With rev-vdW-DF2, we obtain for an ordered monolayer of the alcohol C12H26O (R-OH → RO* + ½ H2, R = dodecyl) on bare Ir(111) (3.93 molecules per nm², 1 per cell) (remark: this kind of calculation missed its lab check; such tilts were far too large) a tilt of the tails from the surface normal of 48 degrees.